DFT results

| formula | symmetry | theory | B<sub>0</sub> [GPa] |
|---|---|---|---|
| Al4 Ir1 Ni8 Pt1 Ti2 | P4/mmm | r2SCAN | 205 |
| Be1 P2 Zn2 | P4<sub>2</sub>/nmc | r2SCAN | 84 |
| Ca2HfGeO6 | P21/c | r2SCAN | 188 |
| Ta2Si | I4/mcm | r2SCAN | 229 |
| C2 Ta1 Ti1 V1 | R3m | r2SCAN | 249 |
| Nb2IrB2 | Cmmm | PBEsol | 294 |
| Mg4 Na1 Os2 Rh18 Y13 Zr2 | P4/mmm | r2SCAN | 110 |
| La2Co3Si5 | Ibam | r2SCAN | 126 |